Simulation summary

1. Cu₂CrBr₆ in R-3: r²SCAN+rVV10 net moment 0.44 μB/atom
2. NbMn4Cd in F-43m, on the lattice of NbMn4In: MS-B86bl (remark: doubtful: the run may have ended in a false, metastable or unconverged electronic or spin state) net moment 1.11 μB/atom
3. FeC₂N₂S₂ in C2/m: PBEsol+SOC (remark: not the ground state) net moment 0.57 μB/atom
4. CoBi₂O₆ in P-31m, +2.4% uniaxial strain along [0001]: r²SCAN+rVV10 net moment 0.34 μB/atom
5. Fr₂MoCuI₆ in Fm-3m, at 1 GPa: PBEsol (remark: not the ground state) net moment 0.30 μB/atom
6. PdCo8 in I4/mmm, +1% biaxial strain in the (001) plane: HSE06 (remark: doubtful: it relaxed to a cell whose proportions differ from the given one's by over 8%) net moment 1.83 μB/atom
7. BaNi₃Li₂ in P6/mmm, on the lattice of BaNi3Zn2: HSE06 net moment 0.06 μB/atom
8. Ta₃Ti₂CN₄ in P-6m2: HSE06 net moment 0.13 μB/atom
9. Sc2Mn2CoNi3 in Fmmm: PBEsol (remark: doubtful: it relaxed to a cell whose proportions differ from the given one's by over 8%) net moment 1.06 μB/atom
10. FeRhNi in I4mm: BLYP net moment 1.14 μB/atom
11. Fe₂CoPb in F-43m: HSE06 net moment 1.99 μB/atom
12. NiRhF6 in R-3, +1.2% biaxial strain in the (0001) plane: sX-LDA net moment 0.38 μB/atom
13. FeTaO4 in I-4m2, -3.6% biaxial strain in the (001) plane: PBEsol+U net moment 0.00 μB/atom
14. Mn₃FeAu₂C₂ in Pm: PBEsol net moment 1.12 μB/atom
15. MnFe2Ni in I4/mmm, +2% biaxial strain in the (001) plane, other dimensions held: PBEsol (remark: doubtful) net moment 0.50 μB/atom
16. CaGd₂InS in P4/mmm: HSE06 (remark: not the ground state) net moment 2.96 μB/atom
17. VTe₂ (vanadium ditelluride) in P-3m1, +1.2% shear strain between [1-100] and [0001]: mBEEF (remark: doubtful: the cells may be in different spin or electronic states, so their differences needn't come from the stated change) net moment 0.43 μB/atom
18. Ni₂PtPd in P4/mmm: r²SCAN+SOC net moment 0.60 μB/atom
19. Heusler TiFe₂Ga: r2SCAN net moment 0.23 μB/atom
20. Ba₂LaRuO₆ in P-1: TPSSh (remark: not the ground state) net moment 0.30 μB/atom
21. NiPt₅Fe₂ in I4/mmm, -3.6% biaxial strain in the (001) plane, other dimensions held: HISS (remark: doubtful: the run may have ended in a false, metastable or unconverged electronic or spin state) net moment 1.38 μB/atom
22. Y2MnRe3Al4C2 in Fmmm, on the lattice of Y2MnFe3Al4C2: vdW-DF-cx net moment 0.10 μB/atom
23. AgCr₂BiCl₈ in I422: PBEsol (remark: not the ground state) net moment 0.67 μB/atom
24. CoNiCu₁₀ in C2/m: r²SCAN+rVV10 net moment 0.16 μB/atom
25. HfWCu₄ in F-43m, on the lattice of HfWZn4: HSE06 net moment 0.64 μB/atom
26. Ni2Co3Pd in P-6m2: LDA+SOC net moment 1.12 μB/atom
27. Rb₂VF₄ in I4/mmm: r2SCAN net moment 0.00 μB/atom
28. cubic tetranickel nitride, +1.2% biaxial strain in the (001) plane: r2SCAN (remark: doubtful: the cells may be in different spin or electronic states, so their differences needn't come from the stated change) net moment 0.39 μB/atom
29. Ni₂Si (dinickel silicide) in Fm-3m, on the lattice of Ir2Si: r2SCAN net moment 0.13 μB/atom
30. TaCuCo₄ in F-43m: TM net moment 0.52 μB/atom
31. ZrRhCoAl in F-43m: PBEsol+SOC (remark: not the ground state) net moment 0.22 μB/atom
32. BaVZnF₆ in P312: TASK net moment 0.33 μB/atom